Calculated properties

With LDA (VWN), we obtain for Rh2BaB2 (I4/mmm, #139) a density of states within about 0.2 eV of the Fermi energy of 0.250 states/eV per atom. Calculations on Pd3Cu (Cmmm) (-0.8% biaxial strain in the (001) plane) with PBE yield a density of states within about 0.2 eV of the Fermi energy of 1.147 states/eV per atom, a ⟨v_F⟩ of 3.182 10⁵ m/s and an average in-plane stress (tensile positive) of -2.082 GPa. With WC, we obtain for RhCo2Ni (P4/mmm) a density of states within about 0.2 eV of the Fermi energy of 1.305 states/eV per atom, a ⟨v_F⟩ of 2.831 10⁵ m/s, an electron spin polarization in an energy window around E_F of -52.07 % and a largest local spin magnetic moment μ_spin of 1.793 μB. Calculations on CdAgMg2 (Fm-3m, #225) (-2% uniaxial strain along [111]) with PBEsol yield a density of states within about 0.2 eV of the Fermi energy of 0.274 states/eV per atom, a ⟨v_F⟩ of 12.54 10⁵ m/s, a ΔE vs. the undeformed cell of 3.129 meV/atom and a tension-positive uniaxial stress of -2.695 GPa. Calculations on InAuNiSn (P3m1) with r2SCAN yield a density of states within about 0.2 eV of the Fermi energy of 0.473 states/eV per atom and a ⟨v_F⟩ of 8.055 10⁵ m/s. With PBE, we obtain for delafossite CoPtO2 (remark: doubtful) a density of states within about 0.2 eV of the Fermi energy of 0.150 states/eV per atom. Calculations on CuSnO2 (P4mm) with rev-vdW-DF2 yield a density of states within about 0.2 eV of the Fermi energy of 0.356 states/eV per atom. Calculations on HfAlC2 (R-3m) (+1% biaxial strain in the (0001) plane) with PBE yield a density of states within about 0.2 eV of the Fermi energy of 0.532 states/eV per atom, a ⟨v_F⟩ of 4.555 10⁵ m/s, a ΔE vs. the undeformed cell of 2.725 meV/atom and an average in-plane stress (tensile positive) of 3.976 GPa.